formula  case  method  remark  shortest O_ads–Cu_surf bond distance [Å]
HO2 adsorbed on bare Cu(111)  coverage 1.14 per nm², intact  RPBE  at best metastable, as a reacted form is lower in r2SCAN+rVV10  2.03